Computed values

Task: estimate the r²SCAN on r²SCAN+rVV10 geometries result for a C atom (bonded to 3 H and N; one of 6 alike) of intact adsorbed SiH(NMe2)3 on amorphous InGaZnO4 with 6.9 OH groups/nm² (at a coverage of 0.86/nm²) (remark: one small patch, and a learned potential made the glass; the surface is metastable, as it has a lower form; at best metastable, as a reacted form is lower).
Answer: Bader charge of C (ground state) 0.28 e, Bader charge of C (with the core hole, counting its charge) -0.77 e, adsorbate's gain of Bader electrons with the core hole (which overstates the charge transfer) 0.11 and range of the initial-state C 1s shifts over the like atoms (highest less lowest) 0.74 eV

Task: estimate the r²SCAN+rVV10//rev-vdW-DF2 result for the reaction 5/2 TiAl(s) + AlI3(g) → 7/4 TiAl2(s) + 3/4 TiI4(g) (remark: this method missed its lab check, putting depositions too far uphill).
Answer: electronic reaction energy -0.98 eV, reaction free energy with each gas at 1 bar (200 °C) -0.70 eV, reaction free energy with each gas at 1 bar (300 °C) -0.65 eV and reaction free energy with each gas at 1 bar (400 °C) -0.60 eV

Task: estimate the RPBE-D3//r²SCAN+rVV10 result for adsorbed MoF6 on a bare α-Al2O3 (0001) surface (coverage 0.73 per nm², reacted: split into MoF4 (on Al and O) and 2 × F (on Al), 2 Mo-F bonds opened) (remark: not checked against measurements; other products may be lower).
Answer: reactive adsorption energy from the gas (negative if exothermic) -3.61 eV

Task: estimate the r²SCAN+rVV10 result for the etch step HCl(g) → Cl (on 2 Ru) + H (on 3 Ru) (HCl breaking its H-Cl bond) on bare Ru(10-10) (0.92 nm² cell) (remark: its electronic state is in doubt; r2SCAN+rVV10's magnetism here may be an artefact).
Answer: zero-point correction to the reaction energy (from the separated reactants to the product) 0.00 eV

Task: estimate the RPBE + dilute-defect thermodynamics result for titanium monosilicide (TiSi) (space group Pnma) (0.2 at% Si above stoichiometry) (remark: the same calculation in r2SCAN missed its lab check on diffusion in compounds; a lower path may exist).
Answer: effective activation energy at 300 °C of diffusion by the Si antisite-vacancy pair, formation plus migration (along b) 2.51 eV

Task: estimate the HSE06 on r²SCAN geometries result for an O atom (bonded to 4 In; 2.95 Å from the defect) at interstitial H (charge -1; as H on metal; nearest metals In at 1.8 Å, In at 2.1 Å, In at 3.1 Å, In at 3.5 Å and In at 3.7 Å) in non-crystalline In-Ga oxide of metal composition In:Ga = 3:1 (remark: such values missed their lab check; a learned potential made the glass; usually not the lowest form at this charge; the sign means little, as η is near 1).
Answer: quadrupole coupling C_Q of ¹⁷O 2.66 MHz

Task: estimate the r²SCAN+rVV10 result for the reaction B-O + H2O → B-OH + H-O of one molecule with one B-O bond in borosilicate glass with an atomic ratio B:Si = 4:15 (modeled as Si30B8O72) (one representative 1.36 Å B–O bond in a 125° B–O–Si linkage, with 3 O ligands on the attacked B and 1 B and 1 Si on the leaving O) (remark: not checked against measurements; the glass is a bond-switching model).
Answer: energy of the molecule beside the bond before it reacts (relative to the free gas and the empty glass) -0.44 eV

Q: What does ωB97X-D3(BJ) give for gaseous Fe(CO)3(CNMe) (name: tricarbonyl(methyl isocyanide)iron) (remark: a ground state's spin is unsure)?
A: The shortest Fe-C distance (center to ligand) is 1.840 Å, the longest Fe-C distance (center to ligand) is 1.983 Å, the smallest C-Fe-C angle is 98 degrees and the largest C-Fe-C angle is 121 degrees.

Q: What does PBEsol on rescaled r²SCAN geometries give for one chlorine atom introduced into the amorphous Ti35Si22N43 structure (averaged over supercells, no ZPE correction) (remark: not checked against measurements; a most stable site has a host atom moved to another place, and a lower one may have been missed; the glass itself settled at a site, which makes this unsure; the chain of hops may not join up in DFT; for H in metallic glasses such barriers are mostly above the measured ones; a learned potential made the glass)?
A: The activation energy of diffusion is 3.39 eV.

Task: estimate the binary-encounter-Bethe (BEB) theory on Hartree-Fock orbitals with an ωB97M-V threshold result for gaseous Mo(NtBu)F2 (name: (tert-butylimido)difluoromolybdenum) (remark: not checked against measurements; Hartree-Fock's electronic state may differ from DFT's).
Answer: total electron-impact ionization cross section at 70 eV 17.0 Å², total electron-impact ionization cross section at 100 eV 17.2 Å², total electron-impact ionization cross section at 200 eV 14.4 Å², total electron-impact ionization cross section at 500 eV 8.88 Å² and total electron-impact ionization cross section at 1000 eV 5.49 Å²

Task: estimate the rev-vdW-DF2 result for Cl substituting for S in free-standing monolayer 1T-PtS2 (remark: such values missed their lab check).
Answer: transition level above valence band (+1/0) 0.90 eV, transition level below conduction band (+1/0) 0.86 eV, transition level relative to the vacuum level (+1/0) -5.67 eV, transition level above valence band (0/-1) 1.92 eV, transition level below conduction band (0/-1) -0.16 eV and transition level relative to the vacuum level (0/-1) -4.64 eV

Q: What does rev-vdW-DF2 give for the reaction Hf(NH)I* → Hf(NH)* + I* on Hf/N-terminated HfN(100) (remark: this method missed its lab check; the program warned about an electronic state; close to its periodic image, so may depend on the cell's size)?
A: The activation barrier from the adsorbed reactant is 0.76 eV.

Task: estimate the transition-state theory on optB88-vdW//r²SCAN+rVV10 result for the reaction Ru(EtCp)2 → Ru(EtCp)* + EtCp* (Ru(EtCp)2 = bis(ethylcyclopentadienyl)ruthenium) at a full inhibitor layer of 1-hexyne (bound by BuCCH → C6H9* + ½ H2; 6.1 per nm²) on bare copper(111) (supercell area 1.48 nm², p_gas = 10 Pa) (remark: not checked against measurements; a structure isn't fully relaxed; a surface atom is drawn up, over an unknown barrier; from a constrained structure, not a true saddle; its electronic state is in doubt; the final products' energy is unknown; with estimated vibrations).
Answer: log10 of the net rate per site in s⁻¹, ignoring competing reactions (150 °C) -59.9, log10 of the net rate per site in s⁻¹, ignoring competing reactions (250 °C) -48.6 and log10 of the net rate per site in s⁻¹, ignoring competing reactions (350 °C) -40.8

Task: estimate the HSE06 (partly with r²SCAN force constants) + T-matrix and Boltzmann transport result for Ge on C's site in 3C-SiC (space group F-43m) (charge +2, 2 unpaired electrons, no free-carrier scattering, 1e20 defects/cm³) (remark: the same calculation in r2SCAN missed its lab check on dopants that give free carriers; leaves out scattering by the defect's spin or reorientation; may not be converged in the phonon mesh; rough, as its electronic state depends on the k-points).
Answer: lattice thermal conductivity at 300 K (with only the defect's mass change) 246 W/(m K)

Task: estimate the DFT (PBEsol) result for tungsten (W) (space group Im-3m) (sheared along [001] on (110), cell otherwise free to relax) (remark: the same calculation in r2SCAN missed its lab check).
Answer: ideal shear strength (first peak of the true stress) 29.5 GPa

Q: What does B2GP-PLYP-D3(BJ)//ωB97X-D3(BJ) give for gaseous TaF5(NCMe) (name: (acetonitrile)pentafluorotantalum) (remark: not checked against measurements)?
A: The adiabatic ionization energy (the cation is rearranged) is 12.08 eV, the adiabatic electron affinity is 1.08 eV and the anion vertical detachment energy is 2.82 eV.